## freestanding 1T-SnS2 monolayer with one Sn adatom
r2SCAN+rVV10 results
remark: depends on the cell's size; not checked against measurements
formation energy when neutral (from α-Sn): 0.88 eV
formation energy when neutral (Sn-rich): 0.88 eV
formation energy when neutral (S-rich): 2.26 eV

## rhenium occupying one tungsten site in a single layer of 2H-WSe2 in vacuum with both in-plane lattice constants expanded by 4%
r2SCAN+rVV10 results
remark: depends on the cell's size; a lower bound, as the guest's own compounds aren't counted; not checked against measurements
formation energy when neutral (W-rich, with Re from hcp Re): 1.33 eV
formation energy when neutral (Se-rich, with Re from hcp Re): -0.16 eV